Calculated properties

Calculations on substitutional Fe on the Cu site (Fe<sub>Cu</sub>) (next to 10 Cu and 2 In) in Cu<sub>7</sub>In (Fm-3m) (1 in 28) with HSE06 (remark: doubtful) yield a total spin moment per cell of 3.299 Bohr magnetons.
With r2SCAN, we obtain for the (100) facet of Ni<sub>2</sub>ZrGe<sub>2</sub> (P4/nmm) (3.8 Å film) a work function of 4.52 eV.
With PBEsol, we obtain for ScZrP2 (R-3m) a DOS near E<sub>F</sub> (about ±0.4 eV) of 0.358 states/eV per atom.
Calculations on the (110) facet of Hf<sub>3</sub>MnIr<sub>2</sub> (P4/mmm) (9.2 Å film) with r2SCAN yield a DOS near E<sub>F</sub> (about ±0.2 eV) of 0.426 states/eV per atom, a spin polarization near E<sub>F</sub> of -16.53 % and a maximum spin magnetic moment on a single atom of 3.857 Bohr magnetons.
Calculations on the (0001) facet of MgNi<sub>6</sub>Ga<sub>8</sub> (R-3) (9.6 Å film) with r2SCAN+rVV10 yield a work function of 4.66 eV.
With r2SCAN, we obtain for substitutional Al on the Ni site (Al<sub>Ni</sub>) in Ba<sub>3</sub>CaNi (R-3m) (1 in 7) a DOS near E<sub>F</sub> (about ±0.4 eV) of 1.016 states/eV per atom.
With HSE06, we obtain for the (11-20) facet of RbTlZn<sub>2</sub>Sb<sub>2</sub> (P-3m1) (9.0 Å film) a valence band maximum below the vacuum level of 4.07 eV.
Calculations on the (11-20) surface of CoAg3Al3 (R3m) (4.3 Å film) with PBEsol (remark: doubtful: the cells may differ in a second way, such as a distortion that only some of them made, so their differences needn't come from the stated change) yield a DOS near E<sub>F</sub> (about ±0.2 eV) of 0.600 states/eV per atom and a spin polarization near E<sub>F</sub> of -15.48 %.
With PET-MAD-S 1.6 (machine-learned potential), we obtain for substitutional Ti on the Ta site (Ti<sub>Ta</sub>) (next to 7 Mo and 7 Ta) in Ta<sub>3</sub>Mo<sub>2</sub> (R-3m) (1 in 21) a ΔE<sub>sub</sub> of -0.05 eV.
Calculations on substitutional Sn on the Sb site (Sn<sub>Sb</sub>) in In<sub>3</sub>SbTe<sub>6</sub> (P2<sub>1</sub>/m) (1 in 4) with BEEF-vdW yield a ΔE<sub>sub</sub> of -0.36 eV.
Calculations on substitutional Ga on the Sn site (Ga<sub>Sn</sub>) (4-fold site) in La<sub>2</sub>Cu<sub>4</sub>AlSn<sub>3</sub> (C222) (1 in 9) with r2SCAN yield a ΔE<sub>sub</sub> of 0.05 eV.
With BEEF-vdW, we obtain for LaYBC2 (I4mm) a DOS near E<sub>F</sub> (about ±0.2 eV) of 0.312 states/eV per atom.